When intermetallic Hf2NiBe3 in R-3m is calculated with r²SCAN, the theoretical density is 9.59 g/cm3, the cohesive energy (E_coh) is 5.02 eV/atom and the DOS(EF) is 0.65 per eV per atom. We ran HSE on HfAuGa in F-43m and found that its ΔEf is -0.56 eV/atom. When K2PdRhF6 in I4/m is calculated with r²SCAN, the ΔEf is -2.14 eV/atom. We ran r2SCAN+rVV10 on intermetallic TiZn in P4/mmm and found that its theoretical density is 6.20 g/cm3, its energy relative to competing phases is -21 meV atom⁻¹, its cohesive energy (E_coh) is 3.56 eV/atom and its DOS(EF) is 0.47 per eV per atom.